Compound  System  Functional  Seebeck coefficient at 900 K (doping 1e+18 per cm³) [μV/K]  Seebeck coefficient at 900 K (doping 1e+19 per cm³) [μV/K]  Seebeck coefficient at 900 K (doping 1e+20 per cm³) [μV/K]  Seebeck coefficient at 900 K (doping 1e+21 per cm³) [μV/K]
scheelite-type AgIO4  positive charge carriers (holes)  HSE06 with spin–orbit coupling  829  639  440  242